We ran DFT (r2SCAN) on BeZn5Te6 [P3m1] (remark: without LO-TO splitting) and found that its ω$_{max}$(Γ) is 456 1/cm.